Simulation summary

Crystal	Method	Remark	Result
TaC(100) on a ZrSiS(001) substrate	r2SCAN+rVV10	-	work of separation (WoS) 0.811 J m⁻²; shortest interatomic distance across the interface 2.91 Å; ΔΦ (TaC relative to ZrSiS) -1.17 eV
SrSn₂As₂(0001) on a ZnSb(100) substrate	r2SCAN+rVV10	this method failed a lab check: work of separation	work of separation (WoS) 0.403 J m⁻²
La₂BiO₂(101) on a SnO₂(100) substrate	r2SCAN+rVV10	this method failed a lab check: work of separation	work of separation (WoS) 1.74 J m⁻²
hexagonal Co(0001) on a LuMg(110) substrate	r2SCAN+rVV10	-	work of separation (WoS) 3.47 J m⁻²; shortest interatomic distance across the interface 2.50 Å; ΔΦ (Co relative to LuMg) 1.13 eV
RbF(100) on a PbTe(100) substrate	r2SCAN+rVV10	-	work of separation (WoS) 0.247 J m⁻²; shortest interatomic distance across the interface 2.38 Å; interface dipole Δ -1.28 eV
R-3m RbLuO2(10-14) on R-3m KLuS2(10-14), fit 3	r2SCAN+rVV10	-	work of separation (WoS) 0.760 J m⁻²; shortest interatomic distance across the interface 2.11 Å; interface dipole Δ -1.52 eV
Sb₂Se₃(100) on a LaTaO₄(100) substrate	r2SCAN+rVV10	-	work of separation (WoS) 0.356 J m⁻²; shortest interatomic distance across the interface 2.07 Å; interface dipole Δ 0.597 eV
Ni₃C(101̄4) on a Si(110) substrate	r2SCAN+rVV10	this method failed a lab check: work of separation	work of separation (WoS) 4.31 J m⁻²